Crystal; Space group; System; Theory; Remark; Total spin moment per cell [Bohr magnetons]; Largest atomic spin magnetic moment [Bohr magnetons]
InGa5N6; R3; Ni substituting for Ga (site 3 of 3), 1 in 10; PBEsol; -; 2.996; 1.636
GeSi7C8; P3m1; Ga incorporated on the Si sublattice (site 6 of 7), 14.3% Ga doping; PBEsol; doubtful; 0.137; 0.033
Li3PS2Se2; P-421m; neutral Li-on-Se antisite defect, supercell size: 32 atoms; PBE; doubtful; 0.333; 0.057
ilmenite-type MnNiO3; R-3; Mg substituting for Mn, 25% Mg; PW91; not the ground state; 15; 2.858